| compound | space group | case | theory | remark | volume [Å³ per atom] |
|---|---|---|---|---|---|
| Cu3Pt2Co | No. 47 | under biaxial strain of +0.5% in the (001) plane | DFT (PBEsol) | - | 13 |
| FeY2C | No. 71 | under biaxial strain of -1% in the (001) plane | DFT (PBEsol) | - | 20 |
| TiVO4 | Pmc21 | - | HSE06 hybrid DFT | - | 11 |
| C5H5FBrN | No. 11 | - | rVV10 | - | 12 |
| VTaCuO6 | No. 1 | - | r2SCAN meta-GGA | not the ground state | 12 |
| L12 Pd3Fe | - | magnetic moments reversed on every other (001) plane | DFT (PBEsol) | - | 14 |
| TaMg2O3 | No. 12 | - | MACE-MPA-0 (machine-learned potential) | - | 10 |
| BiCu3O6 | No. 65 | - | BEEF-vdW | - | 12 |
| Hf2ScAs | No. 63 | - | HSE06 hybrid DFT | - | 21 |
| Co3Ru3MoTa | No. 115 | - | r2SCAN meta-GGA | - | 13 |
| BiSc | No. 221 | - | DFT (PBEsol) | - | 25 |
| La2CaO4 | No. 227 | - | DFT (PBEsol) | - | 18 |
| W7Co6 | R-3m | +1.2% biaxial strain in the (10-10) plane | EAM (force field) | - | 14 |
| ScSnIO6 | P312 | - | MS-B86bl | - | 13 |
| Ag3LaO4 | No. 223 | - | HSEsol | - | 14 |
| Pt12Rh2Ir | No. 87 | P = 10 GPa | DFT (PBEsol) | - | 14 |